Computed values

In3C2 [Pmmm] by DFT-r2SCAN => formation energy 0.22 eV per atom
RuNbO5 [P2_1/c] by r²SCAN+rVV10 => formation energy -1.99 eV per atom
Fe2O3 [P-1] by r²SCAN+U => formation energy -1.67 eV per atom [experimental value: Fe2O3 (α, R-3c): formation enthalpy = -824.2 kJ/mol (298 K)]
CsPF6 [F-43m] by DFT-r2SCAN => formation energy -3.02 eV per atom [experimental value: CsPF6 (Fm-3m): formation enthalpy = -2379 kJ/mol, or -3.082 eV/atom (298 K)]
MnSi2 [Cmcm] by DFT-r2SCAN => formation energy 0.01 eV per atom
Mn4NiIr2Ga [I-4m2] by DFT-r2SCAN => formation energy -0.39 eV per atom
MnCuGa [Imma] by DFT-r2SCAN => formation energy -0.16 eV per atom
Sr3SnOS4 [Pca2_1], non-spin-polarized by DFT-r2SCAN => formation energy -2.00 eV per atom